Calculated properties

Crystal & Symmetry & System & Functional & Remark & Calculated electronic band gap [eV] & measured \\
\hline
γ-TiAl & P4/mmm & at 3 GPa & PBEsol & - & 0.00 & TiAl (phase not stated) at ambient pressure: band gap 0 eV (metallic, no gap) \\
rhombohedral SbFeO$_{3}$ & R3c & - & PBEsol & not the ground state & 0.00 & - \\
rhombohedral CrFe$_{3}$O$_{6}$ & R3 & - & PBE & - & 0.35 & - \\
tetragonal Pb$_{2}$TiSnO$_{6}$ & P4/mmm & - & optB86b-vdW & - & 2.21 & - \\
AuCuNiSn & F-43m & - & LDA & - & 0.00 & - \\
tetragonal Cd$_{4}$SnSiO$_{8}$ & I$\bar{4}$ & - & HSEsol & - & 2.44 & - \\
SrCuP & P63/mmc & - & vdW-DF2 & - & 0.17 & - \\
NaBiSSe & I41md & -1.5% biaxial strain in the (110) plane, other dimensions held & HSE06@PBE & doubtful: the k-points may have missed a band edge, or a crossing of bands & 0.99 & - \\
tetragonal ZrTi$_{3}$O$_{8}$ & P$\bar{4}$m2 & -1.2% (001) biaxial strain & PBE & - & 2.17 & - \\
trigonal CdZn$_{2}$Te$_{3}$ & P3m1 & uniaxial [1$\bar{1}$00] strain of +2%, laterally clamped & PBE & - & 0.63 & - \\
TiWAl & P-6m2 & at 5 GPa & RPBE & - & 0.00 & - \\
cubic strontium stannate & Pm$\bar{3}$m & - & GW (G0W0@PBEsol) & - & 3.12 & SrSnO3 (Pnma): optical gap 3.88 eV (298 K, direct allowed, undoped sample, UV-visible absorption) \\